We ran r²SCAN on BaCu₂O₃ (No. 65) (-1% biaxial strain in the (001) plane) and found that its density of states within about 0.2 eV of the Fermi level is 0.288 states/eV per atom, its energy relative to the unstrained cell is 3.240 meV/atom and its mean in-plane stress, positive in tension is -3.344 GPa.
When Hf3SnS5Se3 (P3m1) is calculated with evGW0@r²SCAN, the theoretical band gap is 1.41 eV.
We ran DFT-LDA on Mo₂Al₃ (No. 139) and found that its density of states within about 0.2 eV of the Fermi level is 0.523 states/eV per atom.
When CsGeBiI₆ (No. 149) is calculated with AM05 (remark: doubtful: it includes the strain energy of another functional's geometry), the formation energy is -0.76 eV per atom.